Calculated properties

With vdW-DF-cx, we obtain for Ba incorporated on the Sr sublattice in tausonite (O3SrTi) (substitution level 1/8) (remark: doubtful: it includes the strain energy of another functional's geometry) a substitution energy of 0.22 eV. Calculations on Ag substituting for Au in AuBe in P213 (1 in 16) with MACE-MPA-0 (machine-learned potential) yield a substitution energy of 0.50 eV. Calculations on Nb incorporated on the Ta sublattice in orthorhombic TaWSi4 (tantalum tungsten silicide) in Cmmm, No. 65 (substitution level 1/6) with DFT-PBEsol yield a substitution energy of -0.22 eV. With PET-OMat-S (machine-learned potential), we obtain for Cd incorporated on the Al sublattice (site 1 of 5) in rhombohedral Al5As4P in R3m, No. 160 (substitution level 1/15) a substitution energy of 1.37 eV. With SevenNet-0 (machine-learned potential), we obtain for C incorporated on the N sublattice (next to 2 Ge and 1 Si) in rhombohedral Ge3N8Si3 in R3, No. 146 (substitution level 1/16) a substitution energy of 2.86 eV. Calculations on Si incorporated on the P sublattice in rhombohedral Na4HgP2 (sodium mercury phosphide) in R-3m, No. 166 (substitution level 1/8) with PET-OMat-S (machine-learned potential) yield a substitution energy of 1.91 eV. Calculations on As incorporated on the C sublattice (site 2 of 5) in monoclinic C5Si3Ta2 in Cm, No. 8 (substitution level 1/15) with MACE-MPA-0 (machine-learned potential) yield a substitution energy of 0.71 eV. With DFT-PBE, we obtain for Al substituting for Si in 2H-SiC in P63mc (1 in 18) a substitution energy of 1.56 eV. Calculations on Sb incorporated on the Sn sublattice (site 1 of 4) in rhombohedral Sn2Si5 (tin silicide) in R3m, No. 160 (substitution level 1/12) with DFT (LDA) yield a substitution energy of 0.58 eV. Calculations on Ti incorporated on the Lu sublattice in orthorhombic Lu2CoAl8 intermetallic in Cmmm, No. 65 (substitution level 1/6) with DFT-PBEsol yield a substitution energy of 0.30 eV. With PET-OMat-S (machine-learned potential), we obtain for Nb incorporated on the Ti sublattice in rhombohedral Mg2O6SiTi in R3, No. 146 (substitution level 1/4) a substitution energy of 2.22 eV. With DFT-PBE, we obtain for Cd substituting for Li in LiZn3SbO6 in R-3c (1 in 4) a substitution energy of 3.17 eV.